Calculated properties

With r²SCAN, we obtain for a Ga atom (bonded to 4 O; 3.03 Å from the defect) at interstitial H (charge -1; as a hydroxyl; nearest metals Ga at 2.5 Å, Zn at 2.5 Å, In at 3.0 Å, In at 3.0 Å and Ga at 3.0 Å) in amorphous mixed oxide of indium, gallium and zinc in the atomic proportions 1:3:6 (remark: not checked against measurements; a learned potential made the glass; it may ionize in a larger cell; metals trap two of the electrons, and in HSE06 such forms are almost never as stable as charge +1; without the cell's charged background, about 0.2 eV higher per unit of positive charge; with the core hole its sign may differ) an initial-state Ga 1s core-level binding energy shift relative to the Ga average in the defect-free film of -0.39 eV and a defect-induced initial-state shift in the Ga 1s binding energy of the same atom of 0.14 eV.

Calculations on a single Fe adatom on Mo(211) with r²SCAN+rVV10 (remark: this method missed its lab check on barriers; the slab's magnetism may be an artefact) yield a hopping diffusion barrier E_hop along the lowest-barrier direction of 0.497 eV and an energy barrier for the exchange mechanism with a surface atom of 1.626 eV.

Calculations on Se at the coincidence interface of Cu(111) with N-terminated TiN(111) (one solute atom per 0.66 nm², matched at 4:3 surface cells, rotated by 30°, TiN strained by -2.4% and -2.4%) with r²SCAN (remark: not checked against measurements; an idealized interface, with no sites tried inside the TiN) yield a solute segregation energy to the free Cu fracture surface relative to a substitutional site in bulk Cu (negative if bound) of -2.35 eV.

With PBEsol ΔSCF on r²SCAN+rVV10 geometries, we obtain for a Sr atom (bonded to 10 C, and to 2 O of the surface) of intact adsorbed Sr(C5Me5)2 on α-cristobalite SiO2(101) with 4.9 Q³ silanols/nm² (coverage 0.61 per nm²) (remark: not checked against measurements; at best metastable, as a reacted form is lower) a core-level Sr 3d5/2 binding-energy shift (relative to Sr bonded to 10 C in gaseous Sr(C5Me5)2) of -0.38 eV.

With rev-vdW-DF2, we obtain for the band of the symmetric Ru-C stretch of CH bonded to two C and Ru (one mode per cell) at the reacting site after the step RuCp2 → Ru(C5H5)* + C5H5* on clean (111) surface of rhodium (1.0 nm² cell) (remark: the product may have lower forms) a d_avg of the bonds involved in the stretching mode of 2.243 Å.

With rev-vdW-DF2, we obtain for an ordered monolayer of the carboxylic acid C13H26O2 (R-COOH → RCOO* + H*, R = dodecyl, H* on a surface anion) on bare tetragonal SrTiO3(001), TiO2-ended (remark: not checked against measurements; a small difference, which magnifies errors) an incremental reaction energy per added molecule (3.30 → 4.95 nm⁻², negative if exothermic) of -1.8 eV.

Calculations on the gas-phase abstraction Pt(CH3)2(cod) + Br → Pt(CH2)(CH3)(cod) + HBr (cod: 1,5-cyclooctadiene) with ωB97X-D3(BJ) yield a bond length r(C–H) (reactant 1, reacting bond) of 1.10 Å, a Mayer bond order of the reacting C-H bond in the first reactant of 0.96, a q(Pt) (Hirshfeld, reactant 1) of 0.36 e and a Hirshfeld partial charge on C at the reaction center of the first reactant of -0.27 e.

Calculations on the reaction Ta-O + H2S → Ta-SH + H-O of one molecule with one Ta-O bond in Ta2O5 (amorphous) (at one 2.02 Å bond picked as typical, with the attacked Ta bonded to 6 O, and the leaving O to 2 Ta at an angle of 167° to the bond) with r²SCAN+rVV10 (remark: a learned potential made the glass; other bonds change too) yield a zero-point contribution to the precursor-state energy (referenced to the gas-phase molecule and pristine glass) of 0.15 eV.

With LAK ΔSCF on r²SCAN geometries, we obtain for an In atom (with a share of the trapped electrons; neighbours O at 2.12, 2.15, 2.22 and 2.25 Å; nearest metal Ga at 2.64 Å; 3.7 Å from the defect) at interstitial H (charge -1; as a hydroxyl; nearest metals Ga at 2.4 Å, Ga at 2.5 Å, Ga at 2.8 Å, In at 2.9 Å and In at 3.2 Å) in a-InGaO (In:Ga = 1:2) (remark: not checked against measurements; a learned potential made the glass; metals trap two of the electrons, and in HSE06 such forms are almost never as stable as charge +1; includes a lasting rearrangement of the glass; without the cell's charged background, about 0.2 eV higher per unit of positive charge) a ΔBE(In 3d) relative to the In mean in the defect-free film of -0.46 eV.

With r²SCAN ΔSCF on r²SCAN+rVV10 geometries, we obtain for a C atom (in C5H3F6O2; bonded to 3 F and C; one of 2 alike) of reacted hexafluoroacetylacetone (enol) (turned into C5H3F6O2 (with H from the slab, on Si)) on Si0.5Ge0.5(100)-(2×1):H with one H per dimer atom (coverage 0.82 per nm²) (remark: not checked against measurements; one random arrangement of the alloy; other products may be lower) a core-level C 1s binding-energy shift relative to C bonded to 3 F and C in gaseous Hhfac, a mean over 2 such atoms of -1.92 eV, an initial-state part of the C 1s shift (relative to C bonded to 3 F and C in gaseous Hhfac, a mean over 2 such atoms) of -0.89 eV and a final-state (screening) part of the C 1s shift (relative to C bonded to 3 F and C in gaseous Hhfac, a mean over 2 such atoms) of -1.03 eV.

Calculations on an O atom (bonded to 3 In and 1 Ga; 3.80 Å from the defect) at interstitial H (charge -1; as H on metal; nearest metals Zn at 1.6 Å, In at 2.0 Å, In at 2.7 Å, Ga at 3.1 Å and In at 3.4 Å) in amorphous mixed oxide of indium, gallium and zinc in the atomic proportions 3:1:1 with r²SCAN (remark: not checked against measurements; a learned potential made the glass; usually not the lowest form at this charge; without the cell's charged background, about 0.2 eV higher per unit of positive charge; with the core hole its sign may differ) yield an initial-state O 1s core-level binding energy shift relative to the O average in the defect-free film of -0.66 eV and a defect-induced initial-state shift in the O 1s binding energy of the same atom of -0.47 eV.

With PBE0-D3(BJ)/SMD//B3LYP-D4, we obtain for the aqueous cleavage of the Ta-O bond of TaO(OH)2-OTaO(OH)2 (a cluster model of Ta2O5) by water (6 further explicit waters, in pure water, hydrolysis) (remark: this method missed its lab check; includes the metal's uptake of water; the metal may hold too few waters; forms with a further bridge, which can be much lower, were left out) a complexation free energy at 25 °C (reactant complex minus separated reactants) of -90.7 kJ mol⁻¹, a G(TS) − ΣG(isolated reactants) for Ta–O bond cleavage at 25 °C of -28.1 kJ mol⁻¹ and a relative Gibbs energy of the post-reaction complex (25 °C, separated reactants as zero) of -53.3 kJ mol⁻¹.

Calculations on the Rh_Si defect 2.5 Å beneath the Ni/Si-terminated (111) surface of NiSi (axes b < a < c) with BEEF-vdW on rescaled rev-vdW-DF2 geometries (remark: the same calculation in rev-vdW-DF2 missed its lab check on pure metals) yield a Rh-for-Si substitution energy vs. solid rhodium and silicon of 1.09 eV and an energy of segregation from the corresponding site 4.9 Å deep to this site (negative if favorable) of -0.35 eV.

With HISS + transition-state theory with a kT/h prefactor, we obtain for a Ge3≡Ge• dangling bond near the GeO2/Ge(001) interface (1.5 Å into the Ge from interface 2, total charge -1, reaction: Ge-H + H in a bond of the channel → bare Ge + H2) (remark: one path at one site in one model; the bonds that change differ from those named; may include a change elsewhere in the stack; not checked against measurements) a log₁₀ of the forward reaction rate (s⁻¹) including zero-point energy at 125 °C of -7.0 and a log₁₀ of the forward reaction rate (s⁻¹) including zero-point energy at 400 °C of 1.4.

With PBEsol on HSE06 geometries, we obtain for a defect pair of an Al substitutional on Hf and an interstitial Cu atom in monoclinic HfO2 [P2_1/c, no. 14] (charge -1, spin 1/2, about C1 symmetry, nucleus: Al with 5 O at 1.84 to 2.00 Å and 1 Cu at 2.53 Å, part of the defect, 2.53 Å from the atom with the most spin) (remark: this charge is never the stable one) a ²⁷Al quadrupolar coupling constant of 6.36 MHz and a Voronoi atomic spin population ρ of 0.000 electrons.

Calculations on a Zr atom (in C6H18N3Zr; bonded to 3 N, and to 4 O of the surface) of the adsorbed product of the step O-H* + Zr(NMe2)4 → O-Zr(NMe2)3* + HNMe2 on β-phase Ga2O3 (010) facet with a hydroxyl layer of 5.8 terminally bound and 5.8 bridge-bonded OH per nm² (coverage 0.73 per nm²) with r²SCAN ΔSCF on r²SCAN+rVV10 geometries (remark: not checked against measurements; the product may have lower forms; less sure for a transition metal in a compound) yield a Zr 3d5/2 binding energy shift referenced to Zr bonded to 4 N in gas-phase tetrakis(dimethylamido)zirconium of 0.44 eV, an initial-state part of the Zr 3d5/2 shift (relative to Zr bonded to 4 N in gaseous Zr(NMe2)4) of 1.23 eV and a final-state (screening) part of the Zr 3d5/2 shift (relative to Zr bonded to 4 N in gaseous Zr(NMe2)4) of -0.79 eV.